With HISS + transition-state theory with a kT/h prefactor, we obtain for a regular Si-Si bond near the interface of Si4O5N2 on Si(001) (1.0 Å into the Si from interface 1, total charge 0, reaction: Si-Si + H2S → Si-SH + H-Si) (remark: one path at one site in one model; not checked against measurements) a common logarithm of the forward rate coefficient in s⁻¹, with zero-point correction, at 125 °C of -10.1, a common logarithm of the forward rate coefficient in s⁻¹, with zero-point correction, at 400 °C of -0.5, a log10 of the reverse-reaction rate per second with zero-point vibrational energy correction, 125 °C of -1.5 and a log10 of the reverse-reaction rate per second with zero-point vibrational energy correction, 400 °C of 4.6.

With LC-ωPBE + transition-state theory with a kT/h prefactor, we obtain for a Si dangling bond (backed by two Si and one Ge, a centre of the Pb family) near the interface of SiO₂/Si₀.₅Ge₀.₅(001) interface with the Si₀.₅Ge₀.₅ strained to Si (0.9 Å into the Si0.5Ge0.5 from interface 1, total charge 0, reaction: Si• + HCl → Si-Cl + H) (remark: one path at one site in one model; a route with other bond changes is lower; the released atom ends up bonded, not free; not checked against measurements) a common logarithm of the forward rate coefficient in s⁻¹, with zero-point correction, at 125 °C of 4.6 and a common logarithm of the forward rate coefficient in s⁻¹, with zero-point correction, at 400 °C of 8.2.

With r2SCAN + transition-state theory with a kT/h prefactor, we obtain for a near-interface Si dangling bond with one Si–Si and two Si–O back bonds in a stack of SiO₂ on Si₀.₇₅Ge₀.₂₅(110) coherently strained to Si (1.4 Å into the amorphous SiO2 from interface 1, total charge 0, reaction: Si-F + H2O → Si-OH + HF) (remark: one path at one site in one model; an end point may not be fully relaxed; more than one step, with one saddle converged; the reactants have a lower arrangement; not checked against measurements) a common logarithm of the forward rate coefficient in s⁻¹, with zero-point correction, at 125 °C of 7.3 and a common logarithm of the forward rate coefficient in s⁻¹, with zero-point correction, at 400 °C of 9.8.

With r2SCAN + transition-state theory with a kT/h prefactor, we obtain for an N DB with two Si back bonds near the Si₃N₄/(001) Si interface (1.6 Å into the amorphous Si3N4 from interface 1, total charge 0, reaction: N-H → bare N + H in a nearby bond) (remark: one path at one site in one model; the bonds that change differ from those named; not checked against measurements) a common logarithm of the forward rate coefficient in s⁻¹, with zero-point correction, at 125 °C of -13.4 and a common logarithm of the forward rate coefficient in s⁻¹, with zero-point correction, at 400 °C of -2.4.

With HSE06 + transition-state theory with a kT/h prefactor, we obtain for V_O defect in the interface region of GeO₂ on Ge(001) (5.1 Å into the amorphous GeO2 from interface 2, total charge +1, reaction: among the atoms of Ge-H-Ge, a step that breaks Ge-H and forms O-H) (remark: one path at one site in one model; a more direct path may be much lower; not checked against measurements) a common logarithm of the forward rate coefficient in s⁻¹, with zero-point correction, at 125 °C of -18.6, a common logarithm of the forward rate coefficient in s⁻¹, with zero-point correction, at 400 °C of -5.5, a log10 of the reverse-reaction rate per second with zero-point vibrational energy correction, 125 °C of -14.7 and a log10 of the reverse-reaction rate per second with zero-point vibrational energy correction, 400 °C of -3.2.

With HISS + transition-state theory with a kT/h prefactor, we obtain for a regular silicon–oxygen bond near the interface of SiO₂ on the polar faces of 4H-SiC (model 4) (1.4 Å into the amorphous SiO2 from interface 1, the Si face, (0001), of 4H-SiC against SiO2, total charge 0, reaction: Si-O + H2O → Si-OH + H-O) (remark: one path at one site in one model; not checked against measurements) a common logarithm of the forward rate coefficient in s⁻¹, with zero-point correction, at 125 °C of -5.7, a common logarithm of the forward rate coefficient in s⁻¹, with zero-point correction, at 400 °C of 2.1, a log10 of the reverse-reaction rate per second with zero-point vibrational energy correction, 125 °C of 5.2 and a log10 of the reverse-reaction rate per second with zero-point vibrational energy correction, 400 °C of 8.6.

With r2SCAN+rVV10 + transition-state theory with a kT/h prefactor, we obtain for an O vacancy near the interface of monoclinic-phase HfO₂(001) on an amorphous SiO₂ layer (6.0 Å into the amorphous SiO2 from interface 1, total charge 0, reaction: Si-Si + HCl → Si-Cl + H-Si) (remark: one path at one site in one model; the reactants have a lower arrangement; not checked against measurements) a common logarithm of the forward rate coefficient in s⁻¹, with zero-point correction, at 125 °C of -0.8 and a common logarithm of the forward rate coefficient in s⁻¹, with zero-point correction, at 400 °C of 5.0.

Calculations on a Si dangling bond (backed by three Si) near the interface of HfO2 on Si(001) (0.7 Å into the Si from interface 2, the lower (001) face of Si against HfO2, total charge 0, reaction: Si-H + NH3 → Si-NH2 + H2) with r2SCAN+rVV10 + transition-state theory with a kT/h prefactor (remark: one path at one site in one model; an end point may not be fully relaxed; more than one step, with one saddle converged; not checked against measurements) yield a common logarithm of the forward rate coefficient in s⁻¹, with zero-point correction, at 125 °C of -0.9 and a common logarithm of the forward rate coefficient in s⁻¹, with zero-point correction, at 400 °C of 5.0.

With r2SCAN + transition-state theory with a kT/h prefactor, we obtain for an N dangling bond (backed by two Si) near the interface of Si3N4 on the polar faces of Al0.25Ga0.75N (2.7 Å into the amorphous Si3N4 from interface 1, the metal face, (0001), of Al0.25Ga0.75N against Si3N4, total charge +1, reaction: among the atoms of N-H + H on an anion, a step that breaks Al-H, N-H and N-H and forms H-H and N-H) (remark: one path at one site in one model; a more direct path may be much lower; not checked against measurements) a common logarithm of the forward rate coefficient in s⁻¹, with zero-point correction, at 125 °C of -13.3, a common logarithm of the forward rate coefficient in s⁻¹, with zero-point correction, at 400 °C of -2.3, a log10 of the reverse-reaction rate per second with zero-point vibrational energy correction, 125 °C of -13.3 and a log10 of the reverse-reaction rate per second with zero-point vibrational energy correction, 400 °C of -2.4.

Calculations on an As DB (backed by 2 Ga) near the Al₂O₃/GaAs(001) interface (As-terminated GaAs) (0.7 Å into the GaAs from interface 1, the upper As-terminated (001) face of GaAs against Al2O3, total charge 0, reaction: As-H + H′2 → As-H′ + HH′) with r2SCAN + transition-state theory with a kT/h prefactor (remark: one path at one site in one model; an end point may not be fully relaxed; more than one step, with one saddle converged; not checked against measurements) yield a common logarithm of the forward rate coefficient in s⁻¹, with zero-point correction, at 125 °C of 1.4 and a common logarithm of the forward rate coefficient in s⁻¹, with zero-point correction, at 400 °C of 6.3.

With RPBE + transition-state theory with a kT/h prefactor, we obtain for a Si3≡Si• dangling bond near the HfSiO₄/Si(001) interface (0.6 Å into the Si from interface 1, the upper (001) face of Si against HfSiO4, total charge 0, reaction: Si-H + H2O → Si-OH + H2) (remark: one path at one site in one model; not checked against measurements) a common logarithm of the forward rate coefficient in s⁻¹, with zero-point correction, at 125 °C of -8.7, a common logarithm of the forward rate coefficient in s⁻¹, with zero-point correction, at 400 °C of 0.4, a log10 of the reverse-reaction rate per second with zero-point vibrational energy correction, 125 °C of -3.5 and a log10 of the reverse-reaction rate per second with zero-point vibrational energy correction, 400 °C of 3.4.

With r2SCAN+rVV10 + transition-state theory with a kT/h prefactor, we obtain for a Si dangling bond (backed by three Si, a centre of the Pb family) near the interface of SiO₂/Si(001) (model 3) (0.9 Å into the Si from interface 1, total charge 0, reaction: Si-H + H2O → Si-OH + H2) (remark: one path at one site in one model; the reactants have a lower arrangement; not checked against measurements) a common logarithm of the forward rate coefficient in s⁻¹, with zero-point correction, at 125 °C of -1.1 and a common logarithm of the forward rate coefficient in s⁻¹, with zero-point correction, at 400 °C of 4.8.

With r2SCAN + transition-state theory with a kT/h prefactor, we obtain for an oxygen vacancy near the a-Al₂O₃/β-Ga₂O₃(-201) interface (0.8 Å into the β-Ga2O3 from interface 2, total charge +1, reaction: H in the O vacancy → the vacancy + H on a nearby anion) (remark: one path at one site in one model; not checked against measurements) a common logarithm of the forward rate coefficient in s⁻¹, with zero-point correction, at 125 °C of -9.7, a common logarithm of the forward rate coefficient in s⁻¹, with zero-point correction, at 400 °C of -0.2, a log10 of the reverse-reaction rate per second with zero-point vibrational energy correction, 125 °C of -1.2 and a log10 of the reverse-reaction rate per second with zero-point vibrational energy correction, 400 °C of 4.8.

With HISS + transition-state theory with a kT/h prefactor, we obtain for a Ga dangling bond (backed by three N) near the interface of SiO2 on GaN(1-100) (0.7 Å into the GaN from interface 1, total charge +1, reaction: Ga-H + H on an anion → bare Ga + H2) (remark: one path at one site in one model; the H2 is bound to the site; not checked against measurements) a common logarithm of the forward rate coefficient in s⁻¹, with zero-point correction, at 125 °C of 9.3 and a common logarithm of the forward rate coefficient in s⁻¹, with zero-point correction, at 400 °C of 11.0.